Calculated properties

compound, case, theory, remark, nearest-neighbor N-Al distance (shortest) [angstrom], "segregation-induced normal expansion of the grain boundary, relative to the undecorated boundary [angstrom]"
interstitial N at the Σ5 (310)[001] symmetric tilt grain boundary in θ-CuAl2, 1.1 solute atoms per nm², r²SCAN, may include another fault beside the boundary, 1.88, 0.06